Calculated properties

[optB86b-vdW] RhCo2NiAl4 (space group R-3m): E_form = -0.7 eV per atom
[revTPSS] Mg6Se2STe3 (space group P31m) (remark: doubtful): hole conductivity effective mass (directional harmonic mean) = 0.506 m_0